When tetragonal LaRhCuSn2 in P4/nmm, no. 129 is calculated with r2SCAN meta-GGA, the average net Bader charge per La atom is 1.54 e, the average net Bader charge per Rh atom is -0.83 e, the average net Bader charge per Cu atom is -0.52 e and the average net Bader charge per Sn atom is -0.10 e.
When orthorhombic ordered Hf0.5Ti0.5Si in Pmc21, no. 26 is calculated with r2SCAN meta-GGA, the average net Bader charge per Hf atom is 1.35 e, the average net Bader charge per Ti atom is 1.26 e and the average net Bader charge per Si atom is -1.31 e.
We ran r2SCAN+rVV10 on orthorhombic Cs2PdI2Br2 in Pmm2, no. 25 and found that its average net Bader charge per Cs atom is 0.83 e, its average net Bader charge per Pd atom is 0.30 e, its average net Bader charge per I atom is -0.41 e and its average net Bader charge per Br atom is -0.57 e.
We ran r2SCAN meta-GGA on RbNaZrO3 in C2/c and found that its average net Bader charge per Rb atom is 0.83 e, its average net Bader charge per Na atom is 0.87 e, its average net Bader charge per Zr atom is 2.49 e and its average net Bader charge per O atom is -1.40 e.
When tetragonal Er2CdGe2 in P4/mbm, no. 127 is calculated with r2SCAN meta-GGA, the average net Bader charge per Er atom is 1.50 e, the average net Bader charge per Cd atom is -0.38 e and the average net Bader charge per Ge atom is -1.31 e.
When orthorhombic ZrSnSe3 in Pnma, no. 62 is calculated with r2SCAN+rVV10, the average net Bader charge per Zr atom is 2.03 e, the average net Bader charge per Sn atom is 0.93 e and the average net Bader charge per Se atom is -0.99 e.
When triclinic C14H32Br6P2Se in P-1, no. 2 is calculated with r2SCAN+rVV10, the average net Bader charge per C atom is -0.29 e, the average net Bader charge per H atom is 0.05 e, the average net Bader charge per P atom is 2.28 e, the average net Bader charge per Se atom is 0.38 e and the average net Bader charge per Br atom is -0.44 e.
We ran r2SCAN meta-GGA on tetragonal Ba2Rh3IrSb4 in P-4m2, no. 115 and found that its average net Bader charge per Ba atom is 1.27 e, its average net Bader charge per Rh atom is -0.71 e, its average net Bader charge per Ir atom is -0.88 e and its average net Bader charge per Sb atom is 0.12 e.
We ran r2SCAN meta-GGA on Zr5Co2Cu in I4/mcm and found that its average net Bader charge per Zr atom is 1.10 e, its average net Bader charge per Co atom is -1.91 e and its average net Bader charge per Cu atom is -1.66 e.
When Pt12In3Ga in P4/mmm is calculated with r2SCAN meta-GGA, the average net Bader charge per Pt atom is -0.37 e, the average net Bader charge per In atom is 1.15 e and the average net Bader charge per Ga atom is 1.00 e.
We ran r2SCAN meta-GGA on orthorhombic TiNb2Bi in Cmcm, no. 63 and found that its average net Bader charge per Ti atom is 0.99 e, its average net Bader charge per Nb atom is 0.10 e and its average net Bader charge per Bi atom is -1.18 e.
We ran r2SCAN meta-GGA on orthorhombic DyCoSn in Pnma, no. 62 and found that its average net Bader charge per Dy atom is 1.47 e, its average net Bader charge per Co atom is -0.57 e and its average net Bader charge per Sn atom is -0.90 e.
We ran r2SCAN+U on BaGeMoO5 in C2/c and found that its average net Bader charge per Ba atom is 1.63 e, its average net Bader charge per Ge atom is 2.44 e, its average net Bader charge per Mo atom is 2.38 e and its average net Bader charge per O atom is -1.29 e.
We ran r2SCAN meta-GGA on rhombohedral SrIr3Si7 in R-3c, no. 167 and found that its average net Bader charge per Sr atom is 1.33 e, its average net Bader charge per Ir atom is -1.62 e and its average net Bader charge per Si atom is 0.50 e.
We ran r2SCAN meta-GGA on ScVRu in Cmcm and found that its average net Bader charge per Sc atom is 1.45 e, its average net Bader charge per V atom is 0.35 e and its average net Bader charge per Ru atom is -1.80 e.
When Y5Ir4Ag in P4/mmm is calculated with r2SCAN meta-GGA, the average net Bader charge per Y atom is 1.68 e, the average net Bader charge per Ir atom is -1.80 e and the average net Bader charge per Ag atom is -1.17 e.